compound, case, functional, remark, Gibbs energy of activation at 25 °C taken as the largest increase from the reactants or any preceding minimum [kJ mol⁻¹], per-bond log10 TST rate (rate in s⁻¹) for 1 M etchant at T = 25 °C
oxidation of the Si–H bond in the silicon cluster model Si(SiH3)(OH)2–H by ClO⁻ in aqueous solution, "3 additional explicit water molecules, 1 M etchant, stepwise oxidation", DLPNO-CCSD(T)/CBS//B3LYP-D4 plus ωB97M-V/SMD solvation, "this method missed its lab check; only the oxidant's O transfer was searched, and its Cl transfer may be much faster", 63.2, 1.7